Computed values

r²SCAN+rVV10 gives InAlSe3 (P61, #169) a density of 4.74 g/cm³, an energy above competing phases of -13 meV/atom and a cohesive energy of 3.75 eV/atom. r²SCAN+rVV10 predicts that Na2Th3Te6 (C2/m, #12) has a net moment of 0.00 μB per atom. r²SCAN gives the (100) η′-Cu6Sn5 surface a work function of 4.53 eV. r²SCAN+D4 predicts that ErSeI (Pmmn, #59) has a shear modulus of 15 GPa and a Young's modulus of 35 GPa. r²SCAN predicts that AgInW2O8 (silver indium tungstate) (P2/c, #13) has an electronic permittivity by r2SCAN of 5.00. G0W0 with spin-orbit coupling gives LaAgTiO4 (P4/nmm) a calculated band gap of 3.07 eV. Measurements on Ag3PO4 (P-43n) find a density of 6.37 g/cm³. r²SCAN+rVV10 predicts that Ag3PO4 (silver orthophosphate) (P-43n, #218) has a density of 6.49 g/cm³, an energy above competing phases of 10 meV/atom and a cohesive energy of 4.30 eV/atom. r²SCAN predicts that Mg36MoIr17 (P4/mmm, #123) has a shear modulus of 52 GPa and a Young's modulus of 128 GPa. r²SCAN predicts that the (301) surface of Rb8Na16NbSb7Se32 (I-42m) (remark: perhaps lowered by a distortion) has a surface energy of 0.30 J/m². GGA-PBEsol predicts that the (011) HfPtZn surface (Cmcm, #63) has a work function of 4.05 eV. r²SCAN predicts that Hf2Ta3Si4 (P41212, #92) has a calculated band gap of 0.00 eV. Experiment gives YScO3 (amorphous) a band gap of 6.0 eV (film). HSE predicts that orthorhombic perovskite yttrium scandate has a calculated least direct gap of 6.33 eV and a calculated band gap with spin-orbit coupling of 6.32 eV. r²SCAN+rVV10 predicts that ordered Ge0.25Si0.75 (P-4m2, #115) has a density of 3.16 g/cm³, an energy above competing phases of 7 meV/atom and a cohesive energy of 4.62 eV/atom. r²SCAN+rVV10 gives a neutral Te vacancy in LiSbTe2 (R-3m) (Te-rich) a defect formation energy of 1.78 eV. Measurements on Ag2SiO3 (P212121) find a density of 6070 kg/m³, or 6.07 g/cm³ (orthorhombic). r²SCANh gives Ag2SiO3 (silver metasilicate) (P212121, #19) a calculated least direct gap of 1.85 eV, a density of 6.03 g/cm³ and an energy above competing phases of 8 meV/atom. r²SCAN gives Ag2HgSiS4 (I-42m) a density of 5.31 g/cm³, an energy above competing phases of 11 meV/atom and a cohesive energy of 3.24 eV/atom. r²SCAN gives Cu8Hg3Ge4RuTe8S8 (Imm2, #44) a density of 6.13 g/cm³, an energy above competing phases of 129 meV/atom and a cohesive energy of 3.18 eV/atom. r²SCAN+rVV10 predicts that NiOsSb4 (C2/m, #12) has a shear modulus of 58 GPa and a Young's modulus of 149 GPa. r²SCAN predicts that ZnNi2WO6 (R3, #146) has a shear modulus of 52 GPa and a Young's modulus of 138 GPa. r²SCAN predicts that the (100) ScCoAl surface (Amm2, #38) has an adsorption energy of whole NH3 in r2SCAN of -0.95 eV. HSE gives Rb2Ti4O9 (rubidium tetratitanate) (C2/m, #12) a calculated least direct gap of 4.87 eV. r²SCAN+rVV10 predicts that wakefieldite (yttrium orthovanadate) has an energy of formation of -3.33 eV per atom. r²SCAN predicts that a dilute Cd dopant in HfTa2N (P4/nmm, #129) has a heat of solution of Cd of 1.16 eV, a heat of solution of Cd at saturation of 1.16 eV and a change of volume by one atom of Cd of 0.2 Å³. r²SCAN gives a dilute Sb dopant in Ti3AlC4 (Pm-3m, #221) a heat of solution of Sb of 1.85 eV, a heat of solution of Sb at saturation of 2.01 eV and a change of volume by one atom of Sb of 6.0 Å³. r²SCAN gives the (211) A15 triniobium tin surface a work function of 3.97 eV. r²SCAN+rVV10 gives Ag6Au7 (C2/m, #12) (NSP calculation) a density of 14.28 g/cm³, a cohesive energy of 3.49 eV/atom and a states at Fermi level of 0.261 per eV per atom. As measured, CdTe (F-43m) has a shear modulus of 14.2 GPa. As measured, CdTe (cubic, F-43m) has a Young's modulus of 36.52 GPa. r²SCAN gives hexagonal cadmium telluride a shear modulus of 14 GPa and a Young's modulus of 37 GPa. r²SCAN+rVV10 predicts that the (210) antiperovskite Sc3InN surface has a surface energy of 2.04 J/m². r²SCAN+rVV10 predicts that the (0001) In2SnTe surface (R3m, #160) has a surface energy of 0.38 J/m². r²SCAN+rVV10 predicts that Na2Te2O7 (Imma, #74) has a bulk modulus of 116 GPa. r²SCAN+rVV10 gives Ge3P4 (P-43m, #215) an electrons' distance to the next band at their edge of 0.00 eV, a holes' least distance to the next band, among the states near their edge of 0.00 eV, a hole mass in the lightest direction of 0.38 mₑ, a hole mass in the heaviest direction of 0.38 mₑ, a distance from the holes' edge to the other spin's of 0.00 eV and a holes' distance to the next band at their edge of 0.62 eV. r²SCAN predicts that TiFePt2 (I4/mmm, #139) has an energy of formation of -0.78 eV per atom.